Experimentally, PtS (P42/mmc) has a cohesive energy of 4.83 eV per atom. Experimentally, PtS (cooperite, tetragonal, P42/mmc) has a density of 10.04 g/cm³.
Task: estimate the r²SCAN+rVV10 result for PtS (space group P4₂/m, no. 84).
Answer: density 11.08 g/cm³, energy above competing phases 15 meV/atom and cohesive energy 5.10 eV/atom